First-principles data

Within transition-state theory on rev-vdW-DF2//r²SCAN+rVV10, the reaction C6H5S* + H2O → PhSH + OH* at a full inhibitor layer of benzenethiol (bound by PhSH → C6H5S* + ½ H2; 1.9 per nm²) on bare Ru(0001) (1.57 nm² cell, gas at 10 Pa) (remark: r2SCAN+rVV10 missed its lab check on layers' densities and losses) is found to have an activation energy for reaction out of the adsorbed state from the Arrhenius equation at 250 °C of 0.95 eV, a log10 of the rate constant from the adsorbed state in s⁻¹ at 250 °C of 1.6, a base-10 logarithm of the reverse rate coefficient in s⁻¹ at 250 °C of 12.6, an activation energy from the local Arrhenius slope for gaseous product desorption at 250 °C of 2.82 eV, a lg(k$_{des}$/s⁻¹) for gaseous product desorption, T = 250 °C of -7.7 and a log10 of the fraction of impinging molecules that react at 250 °C of -31.0.
Bis(ethylcyclopentadienyl)ruthenium adsorbed on a full inhibitor layer of butanethiol (bound by BuSH → C4H9S* + ½ H2; 5.3 per nm²), less one molecule per cell, on W(110)-(2×1)-O (0.5 ML, threefold hollow sites) (1.70 nm² cell) was studied in r²SCAN+rVV10 (remark: the reference layer relaxed to a lower form), where its shortest distance from the molecule's Ru to an inhibitor's H equals 3.05 Å, its height of the precursor Ru atom above the topmost heavy atom of the undisturbed layer equals 1.4 Å and its sum of the Bader net atomic charges over the adsorbed molecule equals 0.02 e.
The reaction [C2H4S2]H* + MoO2Cl2 → [C2H4S2]MoO2Cl* + HCl at a full inhibitor layer of 1,2-ethanedithiol (bound by ethanedithiol → C2H5S2* + ½ H2; 3.4 per nm²) on clean TiN (100) facet (1.78 nm² cell) was studied in rev-vdW-DF2//r²SCAN+rVV10 (remark: not checked against measurements; the reference layer relaxed to a lower form), where its ΔE, separated reactants → separated products equals -0.10 eV.
The reaction Ru(EtCp)2 → Ru(EtCp)* + EtCp* (Ru(EtCp)2 = bis(ethylcyclopentadienyl)ruthenium) at a full inhibitor layer of 1,2-ethanedithiol (bound by ethanedithiol → C2H5S2* + ½ H2; 6.1 per nm²), less one molecule per cell, on bare Cu(111) (1.48 nm² cell) was studied in r²SCAN+rVV10 (remark: not checked against measurements; a surface atom is drawn up, over an unknown barrier; from a constrained structure, not a true saddle; the reference layer relaxed to a lower form), where its apparent activation energy relative to the separated reactants equals 2.87 eV and its E$_{TS}$ − E$_{IS}$, with the adsorbed state as initial state (IS) equals 3.70 eV.
Within r²SCAN+rVV10, the reaction Ru(dmpd)* + H2 → RuH(dmpd)* + H* (with that H on an atom that held the fragment) on amorphous HfO$_{2}$ with 6.7 OH/nm² after O-H* + Ru(dmpd)2 → O-Ru(dmpd)* + Hdmpd (1.19 nm² cell) (remark: one patch of a glass that a learned potential made; the precursor's own reaction is doubtful; the product is barely a minimum) is found to have a r(H–O) for the bond formed, product structure of 1.05 Å and a r(Ru–H) for the bond formed, product structure of 1.70 Å.
Within transition-state theory on rev-vdW-DF2//r²SCAN+rVV10, the reaction Ru(PhEt)* + H2 → RuH(PhEt·H)* on amorphous Si3N4 with 4.3 NH2 and 4.3 NH per nm², carrying the product of Ru(PhEt)(Et-chd) → Ru(PhEt)* + Et-chd (1.16 nm² cell, gas at 10 Pa) (remark: not checked against measurements; a lower path may exist; a spin crossing wasn't calculated; includes a rearrangement of the surface; its edge-sharing tetrahedra may be unusually reactive; its electronic state is in doubt; one patch of a glass that a learned potential made; the precursor's own reaction is doubtful; the reference surface relaxed to a lower form; the slab has a lower form; the surface rearranged as it relaxed) is found to have a log10 of the rate constant from the adsorbed state in s⁻¹ at 250 °C of 8.9.
Within transition-state theory on rev-vdW-DF2//r²SCAN+rVV10, the reaction O-H* + Hf(NO3)4 → O-Hf(NO3)3* + HNO3 on wurtzite CoO(0001) with 5.7 bridging OH per nm² (a model of native cobalt oxide) (1.40 nm² cell, gas at 10 Pa) (remark: this method missed its lab check on sticking probabilities; a lower path may exist; includes a rearrangement of the surface; the adsorbed molecule has a nearly broken bond; this method nearly closes the oxide's gap; with estimated vibrations) is found to have a log10(r$_{net}$ / s⁻¹) per site at 150 °C, competing reactions neglected of -2.9, a log10(r$_{net}$ / s⁻¹) per site at 250 °C, competing reactions neglected of -0.2, a log10(r$_{net}$ / s⁻¹) per site at 350 °C, competing reactions neglected of 1.6 and a log10(r$_{net}$ / s⁻¹) per site at 450 °C, competing reactions neglected of 2.9.
Within transition-state theory on optB88-vdW//r²SCAN+rVV10, trimethylindium adsorbed on a full inhibitor layer of aniline (bound by aniline + OH* → C6H6N* + H2O; 4.5 per nm²), less one molecule per cell, on amorphous Al$_{2}$O$_{3}$ surface bearing 7.2 OH groups per nm² (1.11 nm² cell) (remark: not checked against measurements; one patch of a glass that a learned potential made; the slab has a lower form; with estimated vibrations) is found to have an Arrhenius activation energy for molecular desorption (250 °C) of 1.18 eV, a log10 of the rate coefficient for molecular desorption in s⁻¹ at 150 °C of 6.4, a log10 of the rate coefficient for molecular desorption in s⁻¹ at 250 °C of 9.1 and a log10 of the rate coefficient for molecular desorption in s⁻¹ at 350 °C of 10.9.
The reaction O-H* + Mo(PhEt)2 → O-Mo(PhEt)(PhEt·H)* (Mo(PhEt)2 = bis(ethylbenzene)molybdenum) on amorphous MoO3 with 4.1 OH per nm² (a model of molybdenum's native oxide) (1.46 nm² cell, gas at 10 Pa) was studied in transition-state theory on r²SCAN+rVV10 (remark: this method missed its lab check on sticking probabilities; a higher saddle may lie on the way; a lower path may exist; one patch of a glass that a learned potential made; other bonds change too; the product can fall back, so it assumes a further step that takes 1 s; with estimated vibrations), where its log10(r$_{net}$ / s⁻¹) per site at 150 °C, competing reactions neglected equals -13.1, its log10(r$_{net}$ / s⁻¹) per site at 250 °C, competing reactions neglected equals -10.7, its log10(r$_{net}$ / s⁻¹) per site at 350 °C, competing reactions neglected equals -9.1 and its log10(r$_{net}$ / s⁻¹) per site at 450 °C, competing reactions neglected equals -7.9.
The reaction O-[C10H23Si]* + HfCp(NMe2)3 → O-Hf(C5H5)(NMe2)2* + [C10H23Si]NMe2 (HfCp(NMe2)3 = (cyclopentadienyl)tris(dimethylamido)hafnium) at a full inhibitor layer of (dimethylamino)dimethyl(octyl)silane (bound by SiMe2(nOct)(NMe2) + H* → SiC10H23* + C2H7N; 2.8 per nm²) on amorphous SiO$_{2}$ surface bearing 4.1 OH groups per nm² (1.45 nm² cell, gas at 10 Pa) was studied in transition-state theory on optB88-vdW//r²SCAN+rVV10 (remark: not checked against measurements; a higher saddle may lie on the way; an unconfirmed saddle; one patch of a glass that a learned potential made; the slab has a lower form; with estimated vibrations), where its activation energy for reaction out of the adsorbed state from the Arrhenius equation at 250 °C equals 3.90 eV, its log10 of the rate constant from the adsorbed state in s⁻¹ at 250 °C equals -27.3 and its log10 of the fraction of impinging molecules that react at 250 °C equals -33.6.
Within r²SCAN+rVV10, bis(ethylcyclopentadienyl)ruthenium adsorbed on Mo(110)-(2×1)-O (0.5 ML, threefold hollow sites) (1.12 nm² cell) is found to have a dipole moment change per cell upon adsorption (positive end outward = positive) of 0.51 e Å, a ΔWF upon adsorption of -0.82 eV, a zero-point vibrational energy correction to E$_{ads}$ of -0.01 eV and a harmonic-limit adsorption entropy at 250 °C, 1 bar of -181 J/(mol K).
Within transition-state theory on ωB97M-V//r²SCAN+rVV10, bis(acetylacetonato)dicarbonylruthenium adsorbed on hydroxylated ($\bar{1}$11) surface of monoclinic ZrO$_{2}$, with 4.5 bridging OH groups per nm² (1.33 nm² cell, gas at 10 Pa) (remark: not checked against measurements; crowded by its periodic images; includes a rearrangement of the surface; the adsorbed molecule has a nearly broken bond) is found to have a log10 of the equilibrium fractional coverage by the intact molecule at 250 °C, ignoring reactions of 0.0.